crystal; space group; measured; functional; result
HgCdSBr; No. 65; -; r2SCANh; volume 28 Å³/atom
Ca3Al2Si3O12; No. 230; longitudinal speed of sound 9.31 km/s (grossular, 298 K, Voigt-Reuss-Hill average), transverse speed of sound 5.43 km/s (grossular (garnet)), Debye temperature 824 K (grossular garnet, 300 K); vdW-DF2; "longitudinal speed of sound 9.05 km/s; transverse speed of sound 5.33 km/s; Debye temperature 791 K"